First-principles data

Compound & Symmetry & Functional & Volume [Å^3/atom] \\
\hline
Mg$_{2}$Ti$_{3}$CN$_{4}$ & R-3m & r²SCAN & 9.9 \\
stannite copper cadmium germanium selenide & - & HSE06 & 23.4 \\
VH & I-4m2 & r²SCAN & 8.2 \\
ScCuBe$_{4}$ & P6/mmm & r²SCAN & 11.0 \\